NbS2 (niobium disulphide), freestanding sheet, +2% uniaxial strain in its plane, at right angles to a shortest lattice vector; PET-OMat-S (machine-learned potential); energy relative to the unstrained structure: 3.139 meV per atom; 2D uniaxial stress σ (positive in tension): 1.450 N/m
tetragonal Fe5Ir4 in I4/mmm, #139, +2.4% shear strain between [110] and [001]; GGA-PBEsol (remark: not the ground state); mean nearest-neighbour (NN) spacing: 2.525 Å; shortest Fe–neighbor distance in the first coordination shell: 2.495 Å; longest Fe bond length in the first coordination shell: 2.637 Å
trigonal WVS2Se2 in P3m1, #156; rev-vdW-DF2; formation enthalpy: -0.7 eV per atom
orthorhombic MnFeCo2Pt4 in Pmm2, #25; r²SCAN; net magnetization: 1.5 μ_B/atom
tetragonal U2CoC2 in I4/mmm, #139; HSE; average volume per atom: 13 Å3/atom
orthorhombic TiTa3B4 in Pmm2, #25, -2.4% uniaxial strain along [001]; GGA-PBEsol; electronic density of states near the Fermi level (within about 0.2 eV): 0.248 states/eV per atom; energy relative to the unstrained structure: 10.79 meV per atom; uniaxial stress (tension positive): -13.49 GPa
trigonal Mg2Ti4CN in P-3m1, #164, -1% uniaxial strain along [0001]; r²SCAN; average volume per atom: 15 Å3/atom
orthorhombic PbSiOSe2 in P212121, #19; GGA-PBEsol (remark: without LO-TO splitting); highest phonon wavenumber at q = 0 (without LO–TO splitting): 974 1/cm
tetragonal MoCo4Al5 in P4/mmm, #123, -1.2% biaxial strain in the (001) plane; r²SCAN; strain perpendicular to the (001) plane: 2.180 %
orthorhombic Ti2MoGe2Si4 in C222, #21, +1.5% biaxial strain in the (100) plane; LDA; electronic density of states near the Fermi level (within about 0.2 eV): 0.327 states/eV per atom
tetragonal ZrSnS4 in P-4m2, #115, -2% uniaxial strain along [001]; vdW-DF2; energy relative to the unstrained structure: 1.355 meV per atom; uniaxial stress (tension positive): -0.802 GPa
monoclinic Na3CrH6 in C2/m, #12, -0.5% biaxial strain in the (001) plane; r²SCAN; highest spin moment of any atom: 2.979 μ_B; median photon energy of the optical transitions: 6.774 eV; energy relative to the unstrained structure: 0.138 meV per atom; average in-plane stress (tensile positive): -0.337 GPa
B1 niobium monocarbide, +1.6% biaxial strain in the (110) plane; SCAN; electronic density of states near the Fermi level (within about 0.2 eV): 0.362 states/eV per atom; average Fermi velocity: 8.155 10⁵ m/s
ThSi2-type barium digermanide; GGA-PBEsol; elastic stiffness coefficient c33: 97.12 GPa; elastic stiffness coefficient c44: 21.76 GPa; Voigt-Reuss-Hill Poisson ratio ν_VRH: 0.273; v_L (polycrystal): 3.691 km s⁻¹; transverse wave speed c_T in a polycrystalline solid: 2.063 km s⁻¹; θ_D^el: 227.0 K
W5Se2 in I4/mmm; optPBE-vdW; calculated band-gap energy: 0.0 eV
tetragonal Ba2In2P2O in I4/mmm, #139; GGA-PBEsol; average volume per atom: 24 Å3/atom
orthorhombic Pb2ZnS2Se in Cmc21, #36, -0.5% biaxial strain in the (001) plane; HSE; calculated minimum direct band gap: 2.222 eV
hexagonal Ti4AlPbC2 in P-6m2, #187; r²SCAN; electronic density of states near the Fermi level (within about 0.2 eV): 0.335 states/eV per atom
trigonal AuAgCu6In4 in P3m1, #156; HSE; electronic density of states near the Fermi level (within about 0.4 eV): 0.199 states/eV per atom
orthorhombic GaSH in Amm2, #38; rev-vdW-DF2; average volume per atom: 19 Å3/atom
monoclinic Na2LaScTe4 in P2/m, #10; mBEEF (remark: doubtful); conduction-band effective mass: 0.70 m_0
tetragonal WRu2Ga in P4/mmm, #123; MACE-MPA-0 (machine-learned potential); average volume per atom: 14 Å3/atom
wurtzite cadmium telluride, +4.5% shear strain between [0001] and [11-20]; r²SCAN; hole eff. mass (directional harmonic avg.): 0.261 m_0; energy relative to the unstrained structure: 2.596 meV per atom; τ_shear: 0.519 GPa [experimental value: unstrained CdTe (F-43m): hole mass = 0.72 m_e]
rhombohedral Cd2Zn3Se3Te2 in R3m, #160; SevenNet-0 (machine-learned potential); average volume per atom: 28 Å3/atom